Calculated properties

r2SCAN run on YbAuAl (Pnma) finished: resistivity times mean free path along worst axis = 23.3 ×10⁻¹⁶ Ω m²